Calculated properties

formula  symmetry  case  functional  d(Ru–Si) of the most stretched bond at tensile strain ε = 0% [Å]  d(Ru–Si) of the most stretched bond at tensile strain ε = 1% [Å]  d(Ru–Si) of the most stretched bond at tensile strain ε = 2.5% [Å]  d(Ru–Si) of the most stretched bond at tensile strain ε = 5% [Å]  d(Ru–Si) of the most stretched bond at tensile strain ε = 7.5% [Å]
Ru1 Si1  Pm-3m, No. 221  [111] tensile test at a constant confining pressure of 4 GPa, other stresses relaxed, stress and strain measured from the hydrostatically compressed state  r2SCAN  2.511  2.536  2.574  2.637  2.700